Computed values

1. Mg2Cr2O7 in C2/m, monoclinic: r2SCAN+U bulk-to-shear modulus ratio 2.28, longitudinal wave velocity 7.67 km/s, transverse speed of sound 4.04 km/s, Debye sound velocity v_D 4.51 km/s, θ_Debye 592 K, minimum lattice thermal conductivity κ_min 1.7 W m⁻¹ K⁻¹